First-principles data

Q: What does r2SCAN with HSE06 band edges give for a hydrogen interstitial (H(i)) in t-LaNbO4 (remark: further charges may be stable)?
A: The ZPL (h⁺ capture at q = -1) is 3.53 eV, the lattice reorganization energy λ (h⁺ capture, initial q = -1) is 2.23 eV, the emission peak energy for radiative hole capture in charge state -1 is 1.30 eV and the luminescence band width at 300 K for capture of a hole by the defect with charge -1 is 0.87 eV.

Q: What does r2SCAN with HSE06 band edges give for nitrogen at the oxygen position (N(O)) in cristobalite-type BAsO4 (remark: further charges may be stable)?
A: The ZPL (h⁺ capture at q = -1) is 3.61 eV, the lattice reorganization energy λ (h⁺ capture, initial q = -1) is 1.08 eV, the mean energy of the phonons coupled to hole capture by a centre of charge -1 is 101 meV, the lower-bound estimate of the Huang–Rhys parameter S for hole trapping in charge state -1 is 10.7, the classical activation energy for non-radiative capture of a hole by the defect with charge -1 is 1.48 eV and the emission peak energy for radiative hole capture in charge state -1 is 2.53 eV.

Task: estimate the r2SCAN+rVV10 with HSE06 band edges result for a tungsten-site vacancy (V(W)) in ordered W0.5Mo0.5Se2 (P-6m2, no. 187).
Answer: ZPL of the conduction-band-to-defect transition (initial charge state 0) 0.84 eV, reorganization energy for electron capture by the q = 0 defect 0.06 eV, peak emission energy Eem for electron capture at charge 0 (if radiative) 0.78 eV and emission FWHM at 300 K for electron capture in charge state 0 0.14 eV

Task: estimate the r2SCAN with HSE06 band edges result for Ga vacancy in perovskite YGaO3 (Pnma) (remark: further charges may be stable).
Answer: ZPL of the conduction-band-to-defect transition (initial charge state -2) 4.03 eV, reorganization energy for electron capture by the q = -2 defect 1.09 eV, ⟨ħω⟩ (e⁻ capture, initial q = -2) 51 meV, lower bound to the Huang-Rhys S factor for electron capture at a centre in charge state -2 21.5, classical NMP barrier (e⁻ capture, initial charge state -2) 1.99 eV and peak emission energy Eem for electron capture at charge -2 (if radiative) 2.95 eV

Task: estimate the r2SCAN with HSE06 band edges result for lanthanum at the calcium position (La(Ca)) in orthorhombic KCaF3 (Pnma, no. 62).
Answer: ZPL (h⁺ capture at q = 0) 8.10 eV, lattice reorganization energy λ (h⁺ capture, initial q = 0) 1.86 eV, mean energy of the phonons coupled to hole capture by a centre of charge 0 32 meV, lower-bound estimate of the Huang–Rhys parameter S for hole trapping in charge state 0 57.3, classical activation energy for non-radiative capture of a hole by the defect with charge 0 5.23 eV and emission peak energy for radiative hole capture in charge state 0 6.24 eV

Q: What does r2SCAN+rVV10 with HSE06 band edges give for molybdenum at the antimony position (Mo(Sb)) in CsSbH2Cl8 (P-1, no. 2)?
A: The ZPL of the conduction-band-to-defect transition (initial charge state +1) is 2.11 eV, the reorganization energy for electron capture by the q = +1 defect is 0.43 eV, the ⟨ħω⟩ (e⁻ capture, initial q = +1) is 57 meV, the lower bound to the Huang-Rhys S factor for electron capture at a centre in charge state +1 is 7.5, the classical NMP barrier (e⁻ capture, initial charge state +1) is 1.64 eV and the peak emission energy Eem for electron capture at charge +1 (if radiative) is 1.68 eV.

Q: What does r2SCAN+rVV10 with HSE06 band edges give for fluorine at the tellurium position (F(Te)) in InTe (R-3m, no. 166)?
A: The ZPL of the conduction-band-to-defect transition (initial charge state +1) is 0.57 eV, the reorganization energy for electron capture by the q = +1 defect is 0.25 eV, the ⟨ħω⟩ (e⁻ capture, initial q = +1) is 10 meV, the lower bound to the Huang-Rhys S factor for electron capture at a centre in charge state +1 is 26.2, the classical NMP barrier (e⁻ capture, initial charge state +1) is 0.10 eV and the peak emission energy Eem for electron capture at charge +1 (if radiative) is 0.32 eV.

Q: What does r2SCAN+rVV10 with HSE06 band edges give for selenium on the indium site (Se(In)) in In2Se3 (Imm2, no. 44)?
A: The ZPL of the conduction-band-to-defect transition (initial charge state 0) is 0.66 eV, the reorganization energy for electron capture by the q = 0 defect is 0.43 eV, the ⟨ħω⟩ (e⁻ capture, initial q = 0) is 19 meV, the lower bound to the Huang-Rhys S factor for electron capture at a centre in charge state 0 is 22.2 and the classical NMP barrier (e⁻ capture, initial charge state 0) is 0.03 eV.

Task: estimate the r2SCAN with HSE06 band edges result for silver on the strontium site (Ag(Sr)) in SrAgAsO4 (Cmcm, no. 63) (remark: further charges may be stable).
Answer: ZPL of the conduction-band-to-defect transition (initial charge state 0) 1.74 eV, reorganization energy for electron capture by the q = 0 defect 0.96 eV, ⟨ħω⟩ (e⁻ capture, initial q = 0) 52 meV, classical NMP barrier (e⁻ capture, initial charge state 0) 0.16 eV, peak emission energy Eem for electron capture at charge 0 (if radiative) 0.78 eV and emission FWHM at 300 K for electron capture in charge state 0 0.60 eV

Q: What does r2SCAN with HSE06 band edges give for nickel at the zinc position (Ni(Zn)) in Zn2VN3 (Cmc2_1, no. 36) (remark: further charges may be stable)?
A: The ZPL of the conduction-band-to-defect transition (initial charge state +1) is 1.39 eV, the reorganization energy for electron capture by the q = +1 defect is 0.29 eV, the ⟨ħω⟩ (e⁻ capture, initial q = +1) is 77 meV, the lower bound to the Huang-Rhys S factor for electron capture at a centre in charge state +1 is 3.7, the classical NMP barrier (e⁻ capture, initial charge state +1) is 1.04 eV and the peak emission energy Eem for electron capture at charge +1 (if radiative) is 1.10 eV.

Task: estimate the r2SCAN with HSE06 band edges result for Al on Ti's site in Ba4PtTi2O10 (Cmce).
Answer: ZPL of the conduction-band-to-defect transition (initial charge state 0) 2.90 eV, reorganization energy for electron capture by the q = 0 defect 0.75 eV, ⟨ħω⟩ (e⁻ capture, initial q = 0) 67 meV, lower bound to the Huang-Rhys S factor for electron capture at a centre in charge state 0 11.3, classical NMP barrier (e⁻ capture, initial charge state 0) 1.52 eV and peak emission energy Eem for electron capture at charge 0 (if radiative) 2.14 eV

Task: estimate the r2SCAN with HSE06 band edges result for niobium at the silicon position (Nb(Si)) in SiP2O7 (P6_3/m, no. 176) (remark: further charges may be stable).
Answer: ZPL of the conduction-band-to-defect transition (initial charge state +1) 4.25 eV, reorganization energy for electron capture by the q = +1 defect 1.02 eV, ⟨ħω⟩ (e⁻ capture, initial q = +1) 117 meV, lower bound to the Huang-Rhys S factor for electron capture at a centre in charge state +1 8.8, classical NMP barrier (e⁻ capture, initial charge state +1) 2.54 eV and peak emission energy Eem for electron capture at charge +1 (if radiative) 3.23 eV